At the HSE06@PBE level, tetragonal Y₃Si₆N₁₁ [P4bm] shows a computed band gap of 4.45 eV.